## diamond-cubic Ge in Fd-3m, Ga on Ge's site
DD-RSH-CAM results
shortest Ga–Ge bond length, q = -1: 2.43 Å
Δr(Ga) from the lattice site, q = -1: 0.02 Å